Simulation summary

1. Ru(0001)-(2×2) with 0.25 ML of O in hcp sites, C atom (bonded to O and Ru, and to 3 Ru of the surface; one of 3 alike) of intact adsorbed tricarbonyl(2,3-dimethylbutadiene)ruthenium, surface coverage 0.99 nm⁻²: PBEsol ΔSCF on r2SCAN+rVV10 geometries (remark: not checked against measurements; at best metastable, as a reacted form is lower) C 1s core-level shift (CLS), vacuum-referenced by adding the adsorbate-free surface's work function, from the C with bonded neighbors O and Ru in gaseous Ru(dmbd)(CO)3 -2.04 eV
2. iridium (space group No. 225), Cu_Ir-C_i pair, supercell with 108 lattice sites: DFT-r2SCAN Cu–C distance in the lowest-energy configuration found 2.04 Å
3. clean NiSi(010) surface (indexed in Pnma with b as the shortest axis), surface Ni atom (bonded to H and 4 Si; 0.1 Å above the adsorbate-free surface's top heavy atom) beside reacted SiH2I2 (split into SiH2 (on Ni and Si), I (on Ni) and I (on Si)), surface coverage 0.89 nm⁻²: PBEsol ΔSCF on r2SCAN+rVV10 geometries (remark: its lab check passed, but had no case like this; the thin slab distorts; the surface is metastable, as it has a lower form; its calibration, in a metal, may not carry over; other products may be lower) Ni 2p3/2 binding energy (referenced to the Fermi level, calibrated to one measured line) 852.95 eV
4. a-InGaZnO4 cooled at a rate of 270 × 10¹² K/s, O atom (bonded to 2 Ga and 1 Zn; 2.54 Å from the defect) at an O vacancy holding one H (charge +1; as H on metal; the missing O was bonded to 1 In, 1 Ga and 1 Zn; nearest metals Ga at 2.0 Å, In at 2.1 Å, Zn at 2.7 Å, In at 3.1 Å and Ga at 3.4 Å): LAK on r2SCAN geometries (remark: such values missed their lab check; a learned potential made the glass) ¹⁷O C_Q 5.52 MHz
5. H interstitial in an amorphous In-Zn mixed oxide (In:Zn = 5:1 by moles of metal), 174-atom cell, configuration 1: HISS + transition-state theory with r2SCAN prefactors (remark: a learned potential made the glass; the activation energy is too high, to judge by measurements) log₁₀(D / cm² s⁻¹) in charge state +1 at 100 °C -18.2, log₁₀(D / cm² s⁻¹) in charge state +1 at 200 °C -14.6, log₁₀(D / cm² s⁻¹) in charge state +1 at 300 °C -12.3, log₁₀(D / cm² s⁻¹) in charge state +1 at 400 °C -10.7
6. rutile TiO2 with 2 Al for Ti and 1 O vacancy in 16 formula units, lowest arrangement found, (101) film clamped to the lattice of IrO2, space group P1, the ideal rutile cell's axes: DFT-PBEsol (remark: not checked against measurements; the rutile cell can't hold a distortion that may lower it; functionals give different space groups; for one orientation of the dopants; the cell is polar, so this may be a frozen ferroelectric's response; undoped rutile TiO2 comes out much too soft; includes local shifts around the defects) polarization P from ionic displacements and formal charges 8.9 μC/cm2
7. oxidation of the Si–H bond in the silicon cluster model Si(SiH3)F2–H by aqueous H2O2, with 3 extra water molecules treated explicitly, 1 mol L⁻¹ etchant, oxidation via a multistep mechanism: ωB97M-V/SMD//B3LYP-D4 (remark: this method missed its lab check) ΔG(separated reactants → reactant complex) at 25 °C 23.5 kJ mol⁻¹, Gibbs free energy difference ΔG at 25 °C of transition state 1 (Si-O formation accompanied by H transfer) with respect to the sum of the isolated reactants 34.3 kJ mol⁻¹, free energy of the adduct intermediate relative to the isolated reactants at 25 °C 30.5 kJ mol⁻¹, Gibbs energy ΔG of the post-reactive complex relative to the reactants at infinite separation (25 °C) -438.2 kJ mol⁻¹
8. GeH4 on an otherwise clean Co(0001) surface, coverage 1.19 per nm², reacted: split into GeH (on Co) and 3 × H (on Co), 3 Ge-H bonds opened: RPBE minimum Ge-Co distance between adsorbate Ge and surface Co 2.32 Å
9. ferroelectric Pca2_1 Hf0.5Zr0.5O2(001) film sandwiched between Ti-terminated TiN(111) electrodes under short-circuit conditions, 8 cation layers, ordered alloy, rock-salt TiN strained to match the film, abrupt interfaces, single domain, polarization referenced to cubic fluorite: r2SCAN+rVV10 (remark: not checked against measurements; the film became distorted at an interface) out-of-plane internal field E_int in the film (positive if parallel to the polarization) -1.9 MV/cm
10. wurtzite GaN with Lu on 16.7% of the cation sites, (0001) film at +2% biaxial strain, one quasi-random Ga40Lu8N48 cell, single domain: r2SCAN+rVV10 (remark: this method missed its lab check) effective piezoelectric coefficient d33,f of a clamped film along the film normal 6.57 pm/V
11. dissociation of adsorbed Al(C2H5)F2 into adsorbed AlF2 and C2H5 on the Al-terminated Al3Ti(110) surface: rev-vdW-DF2 TS Al···C distance (bond cleavage) 2.67 Å, transition-state imaginary-mode wavenumber with immobile slab atoms, sign dropped 28 1/cm, q_ads(TS), net Bader charge -1.36 e, ΔE_ZPE‡ for the forward reaction -0.01 eV
12. clean Si(100)-p(2×2) surface with asymmetric dimers, N atom (bonded to 2 H and C, and to Si of the surface) of intact adsorbed tBuNH2, surface coverage 0.85 nm⁻²: PBEsol ΔSCF on r2SCAN+rVV10 geometries binding energy E_b of the nitrogen 1s level with respect to the vacuum level of the surface without adsorbates (calibrated to one measured line) 405.87 eV
13. the gas-phase ion-pair formation e⁻ + CH2BrI → CHBrI⁺ + H⁻ + e⁻: B2GP-PLYP-D3(BJ)//ωB97X-D3(BJ) (remark: not checked against measurements) minimum energy thermochemically required for the reaction at 0 K 11.36 eV
14. GaMe3 adsorbed on amorphous Al2O3 with 7.2 F per nm², coverage 0.90 per nm², reacted: split into GaC2H6 (on F) and CH3 (on Al), 1 Ga-C bond opened: r2SCAN+rVV10 (remark: not checked against measurements; one small patch, and a learned potential made the glass; the surface is metastable, as it has a lower form; other products may be lower) reactive adsorption energy from the gas (negative if exothermic) -1.15 eV
15. gallium(III) nitride (space group No. 186), I3 (T2) fault on the (0001) plane: PBEsol on r2SCAN geometries −eΔφ across the fault, going toward the cation face (φ = electrostatic potential) -0.174 eV
16. gaseous Pd(PF3)2, name: bis(trifluorophosphine)palladium: ωB97M-V//ωB97X-D3(BJ) change in cation energy upon geometry optimization from the neutral structure -0.90 eV, E(anion, optimized) − E(anion, neutral geometry) -0.26 eV